First-principles data

InP, Nb_In / DD-RSH-CAM / closest niobium–phosphorus distance, charge state +2 2.38 Å / displacement of Nb from the lattice site in charge state +2 0.08 Å / closest niobium–phosphorus distance, charge state +1 2.44 Å / displacement of Nb from the lattice site in charge state +1 0.07 Å / closest niobium–phosphorus distance, charge state 0 2.46 Å / displacement of Nb from the lattice site in charge state 0 0.06 Å